First-principles data

r2SCAN+rVV10 predicts that tetragonal Ba4 Ga1 Zn1 (No. 123) has a unscreened plasma energy of free electrons of 2.89 eV, a least unscreened plasma energy over polarisations of 1.35 eV, a lowest plasmon of 8.34 eV, a plasmonic quality −ε1/ε2 at 633 nm of 0.39, a sunlight absorbed by an opaque piece of 43 % and a daylight through a 10 nm film of 44 %.
r²SCAN gives tetragonal Al1 Ca2 Ge4 Pt3 (No. 115) a field gradient Vzz (Ca) of 1.41 ×10²¹ V/m², a field gradient's asymmetry (Ca) of 0.10, a quadrupole coupling size (Ca) of 1.40 MHz, a highest NQR line (Ca) of 0.299 MHz, a field gradient Vzz (Al) of -1.37 ×10²¹ V/m² and a field gradient's asymmetry (Al) of 0.00.